| Formula | Symmetry | Functional | Direction-averaged hole mass [m_0] |
|---|---|---|---|
| Tl₂NiSiS₄ | I4/mcm, tetragonal | r²SCAN+rVV10, averaged at 300 K | 0.732 |